Sr<sub>2</sub>GaNbO<sub>6</sub> (space group P4/mmm)
functional: LDA
volumetric mass density: 5.970 g/cc
mean NN distance: 2.080 angstrom
length of lattice vector a: 3.920 angstrom
c: 7.854 angstrom
mean Ga-site bond distance (CN = 6): 1.972 angstrom

NbRe<sub>2</sub> (space group P-3m1)
functional: PBEsol
volumetric mass density: 16.51 g/cc
mean NN distance: 2.698 angstrom
length of lattice vector a: 2.780 angstrom
c: 6.996 angstrom
mean Re-site bond distance (CN = 12): 2.784 angstrom